Simulation summary

crystal & space group & system & functional & shortest interatomic distance d(Hf–O) at the highest stress for pairs that were neighbours before straining [Å] & maximum Hf–O bond length at peak stress (bonds as defined in the unstrained crystal) [Å] & minimum O–O distance at maximum stress among atoms that are neighbors in the unstrained crystal [Å] & maximum O-O distance at maximum stress among pairs that are neighbors at zero strain [Å] \\
\hline
HfO$_{2}$ & Pca2$_{1}$ & polar orthorhombic structure with a > c > b, pulled along [010], all other stress components relaxed to zero & DFT (r2SCAN) & 2.11 & 2.33 & 2.45 & 2.67 \\